| Compound | Case | Theory | Remark | C 1s binding energy (referenced to the vacuum level of the adsorbate-free surface, calibrated to one measured line) [eV] |
|---|---|---|---|---|
| hydroxylated monoclinic HfO2(-111) surface (2.3 terminal OH/nm², 2.3 bridging OH/nm²) | C atom (bonded to 3 H and B, and to Hf of the surface) of intact adsorbed BMe3, coverage 0.76 per nm² | PBEsol ΔSCF on r2SCAN+rVV10 geometries | its lab check passed, but had no case like this | 288.17 |